As measured, Ir (fcc, Fm-3m) has a resistivity of 5.1 μΩ cm (293 K). At the PBEsol+SOC level, Ir (iridium) (P6$_{3}$/mmc) shows a bulk resistivity at room temperature of 9.4 micro-ohm cm.